r2SCAN meta-GGA run on a-InGaZnO4, Ga atom (bonded to 4 O; 3.30 Å from the defect) at an O vacancy holding two H (charge +2; as one H on metal and a hydroxyl; the missing O was bonded to 1 In, 1 Ga and 1 Zn; nearest metals Zn at 1.9 Å, Ga at 2.0 Å, In at 2.5 Å, Ga at 2.7 Å and Ga at 3.1 Å) (remark: such values missed their lab check; a learned potential made the glass) finished: ⁷¹Ga quadrupolar coupling constant C_Q = 13.5 MHz, asymmetry parameter of the nuclear quadrupole interaction = 0.76